Computed values

* HfTi2N3 (P4/nmm), O substituting for N (next to 6 Ti), 1 in 24: r2SCAN+rVV10 substitutional energy -1.7 eV
* Zr$_{2}$SnSiTe$_{2}$ (P$\bar{4}$m2, #115), Hf$_\text{Zr}$, site fraction 1/8: PBEsol substitutional energy 0.4 eV
* Sr$_{2}$TaN$_{3}$ (C2/c, #15), Se$_\text{N}$ (site 1 of 4), site fraction 1/12: LDA (remark: doubtful: it includes the strain energy of another functional's geometry) substitutional energy 2.2 eV
* YRh$_{5}$SnP$_{2}$ (P4/mmm, #123), Ga$_\text{Sn}$, site fraction 1/4: r2SCAN+SOC substitutional energy 0.3 eV
* Li$_{2}$Nb$_{2}$Se$_{3}$S (P3m1, #156), W$_\text{Nb}$ (next to 3 S and 3 Se), site fraction 1/8: SevenNet-0 (machine-learned potential) substitutional energy 2.0 eV
* tetragonal SrHfO$_{3}$, Ta$_\text{Sr}$, site fraction 1/8: HSE06 (remark: doubtful: it includes the strain energy of another functional's geometry) substitutional energy 7.1 eV
* Ag$_{2}$SiS$_{3}$ (Cmc2$_{1}$, #36), Ga$_\text{Si}$, site fraction 1/6: r2SCAN substitutional energy 0.5 eV
* Ti$_{2}$Ir$_{6}$B (P4/mmm, #123), Ru$_\text{Ir}$ (13-fold site), site fraction 1/24: r2SCAN+rVV10 (remark: doubtful: it includes the strain energy of another functional's geometry) substitutional energy 0.2 eV
* BaZrO$_{3}$ (I4/mcm, #140), C$_\text{O}$ (6-fold site), site fraction 1/24: PBEsol substitutional energy 9.1 eV
* BaTiO3 (Amm2), As substituting for O (next to 2 Ti), 1 in 24: r2SCAN substitutional energy 8.4 eV
* Hg$_{4}$SSe$_{3}$ (Pmn2$_{1}$, #31), P$_\text{Se}$ (site 2 of 2), site fraction 1/12: PBEsol substitutional energy 1.2 eV
* AlB$_{3}$As$_{4}$ (R3m, #160), Si$_\text{As}$ (site 4 of 4), site fraction 1/16: LDA (remark: doubtful: it includes the strain energy of another functional's geometry) substitutional energy 0.0 eV
* La$_{4}$O (R$\bar{3}$m, #166), S$_\text{O}$, site fraction 1/7: MACE-MPA-0 (machine-learned potential) substitutional energy 2.2 eV
* YCo2In (Pmma), Al substituting for In, 1 in 8: vdW-DF2 (remark: doubtful: it includes the strain energy of another functional's geometry) substitutional energy -0.5 eV
* ScPdP (P31m), Pt substituting for Pd, 1 in 9: LDA (remark: doubtful: it includes the strain energy of another functional's geometry) substitutional energy 0.0 eV
* CrMnAl (I4mm), Fe substituting for Cr, 1 in 9: HSE06 substitutional energy 0.7 eV
* rhombohedral Bi$_{2}$Se$_{3}$ (R$\bar{3}$m, #166), Te$_\text{Se}$ (6-fold site), site fraction 1/21: PBEsol+D3(BJ) (remark: doubtful: it includes the strain energy of another functional's geometry) substitutional energy 0.5 eV
* CoNiCuAl$_{3}$ (P4mm, #99), Au$_\text{Ni}$, site fraction 1/4: r2SCAN+rVV10 (remark: doubtful: it includes the strain energy of another functional's geometry) substitutional energy 1.1 eV
* RaB$_{2}$SnO$_{6}$ (R$\bar{3}$, #148), Zr$_\text{Sn}$, site fraction 1/7: HSE06 substitutional energy -5.9 eV
* InCdBr3 (Pnma), S substituting for Br (2-fold site), 1 in 24: LDA (remark: doubtful: it includes the strain energy of another functional's geometry) substitutional energy 1.6 eV
* Ti$_{2}$MoSb (P4/mmm, #123), Ta$_\text{Ti}$, site fraction 1/16: r2SCAN substitutional energy 0.7 eV
* SnSi$_{4}$ (Imm2, #44), Sb$_\text{Sn}$, site fraction 1/10: OFR2 (remark: doubtful: it includes the strain energy of another functional's geometry) substitutional energy 0.6 eV
* Ta$_{3}$W$_{3}$Mo (R3m, #160), Cr$_\text{Mo}$, site fraction 1/4: r2SCAN+rVV10 substitutional energy 0.9 eV
* Li$_{2}$PtH$_{6}$ (Fm$\bar{3}$m, #225), Bi$_\text{Pt}$, site fraction 1/8: LDA (remark: doubtful: it includes the strain energy of another functional's geometry) substitutional energy 7.3 eV